Simulation summary

| crystal | case | functional | remark | result |
|---|---|---|---|---|
| amorphous InGaZnO4 | In atom (with a share of the trapped electrons; neighbours O at 2.14, 2.16, 2.28 and 2.58 Å; nearest metal Zn at 2.55 Å; 3.28 Å from the defect) at interstitial H (charge -1; as a hydroxyl; nearest metals Zn at 2.5 Å, Ga at 2.6 Å, Ga at 2.6 Å, Zn at 2.7 Å and In at 3.0 Å) | r²SCAN | a learned potential made the glass; it may ionize in a larger cell; metals trap two of the electrons, and in HSE06 such forms are almost never as stable as charge +1; includes a lasting rearrangement of the glass | number of s electrons gained within the atom's sphere on introducing the defect 0.17 |
| HBr adsorbed on bare Ir(111) | coverage 0.98 per nm², intact | RPBE | the same calculation in r2SCAN+rVV10 missed its lab check; at best metastable, as a reacted form is lower in r2SCAN+rVV10 | adsorption energy E_ads (negative = exothermic) -0.02 eV |
| product complex of the gas-phase ligand exchange Co(CH2CHCH2)(CO)3 + SiH3N(CH3)2 → Co(N(CH3)2)(CO)3 + SiH3CH2CHCH2 | in the singlet electronic state | ωB97X-D3(BJ) | - | d(Si–C) for the bond formed by the reaction 1.89 Å; Si-C Mayer bond order (bond formed by the reaction) 1.01 |
| silyl-transfer reaction AlF3 + Si2H6 → Al(SiH3)F2 + SiH3F in the gas phase | - | ωB97M-V//ωB97X-D3(BJ) | not checked against measurements | 298 K activation enthalpy for the singlet channel measured from the separated-reactant asymptote 70.9 kJ/mol |
| GaN(0001) with co-adsorbed H on surrounding sites | reaction GaH(g) + NH2* → NH(GaH2)* (insertion in a surface bond) at a surface Ga atom, θ_H = 0.75 ML, neighbouring Ga site occupied by H, cell area 1.05 nm² | HSE06-D3(BJ)//r2SCAN+rVV10 | not checked against measurements; the surface rearranged as it relaxed | activation barrier from the adsorbed state 2.76 eV; transition-state energy relative to the separated reactants -0.35 eV; energy barrier of the reverse step 1.82 eV |
| formation of cyclo[C(CH2CH3)CH2CH2CH2CH2CH]* and H* from cyclo[C(CH2CH3)CH2CH2CH2CH2CH2]* on the Mo(321) facet | - | RPBE//rev-vdW-DF2 | - | forward barrier Ea,fwd, referenced to the adsorbed reactant 0.36 eV |
| rearranged form of bare β-Si3N4(0001) | recoil ejection of N from the surface, kick 50° from the outward normal at a random open azimuth to the N atom, which has 2 N-Si bonds to the surface and is outermost, 1.50 nm² cell at 0 K, one trajectory after a recoil of 10.76 eV | r2SCAN molecular dynamics | - | mag. moment on the N (atomic spheres, 6.85 fs) 0.00 μ_B; mag. moment on the N (atomic spheres, 15.08 fs) 0.17 μ_B; mag. moment on the N (atomic spheres, 28.74 fs) 1.56 μ_B; mag. moment on the N (atomic spheres, 53.35 fs) 1.88 μ_B |
| prereaction complex for the ligand exchange TiF4(g) + AlH(CH3)2(g) → TiHF3(g) + Al(CH3)2F(g) | in the singlet electronic state | r2SCAN-D4//ωB97X-D3(BJ) | not checked against measurements | H_rel (298 K, separated reactants as zero) -63.1 kJ/mol |
| amorphous SiO2 with 4.1 Si-CH3 groups/nm² | Al atom (in C2H6Al; bonded to 2 C, and to O of the surface) of reacted AlMe3 (split into C2H6Al (on O) and CH3 (on Si)), surface concentration Γ = 0.69 nm⁻² | r2SCAN ΔSCF on r2SCAN+rVV10 geometries | its lab check passed, but had no case like this; one small patch, and a learned potential made the glass; its calibration, in a metal, may not carry over; other products may be lower | Al 2p3/2 core-electron binding energy (CEBE) from the adsorbate-free substrate's vacuum level on a scale anchored to one measured line 79.23 eV |
| gas-phase reaction Al(CH3)Br2 → Al(CH3)Br + Br | - | ωB97M(2)//PBE0-D3(BJ) | not checked against measurements | molar enthalpy of reaction at 298 K 426.5 kJ/mol |
| isolated slab with 5 metal-atom layers built from bulk antipolar Pbca ZrO2 in the (211) orientation | hkl relative to a 10.1 Å × 5.3 Å × 5.1 Å cell, unpassivated | r2SCAN+rVV10 | not checked against measurements | mean surface M–(μ_2-O) bond distance 2.00 Å; mean QTAIM charge of surface O with 2 nearest-neighbour cations -1.26 e; mean surface M–(μ_3-O) bond distance 2.17 Å; mean QTAIM charge of surface O with 3 nearest-neighbour cations -1.34 e; mean surface M–(μ_4-O) bond distance 2.19 Å; mean QTAIM charge of surface O with 4 nearest-neighbour cations -1.35 e |
| sublimation 1/2 Ti2(C4H11N)4(NtBu)2Cl4(s) → TiC12Cl2H31N3(g) (C4H11N has SMILES CC(C)(C)N) | molecular crystal in the P21/c structure, primitive cell of 2 formula units | r2SCAN+rVV10//rev-vdW-DF2 | the same calculation in rev-vdW-DF2 missed its lab check on differences between like compounds | static sublimation energy without vibrational contributions 187.0 kJ/mol; Δ_subH at 298 K (approximated by static Δ_subE − 2RT) 182.1 kJ/mol |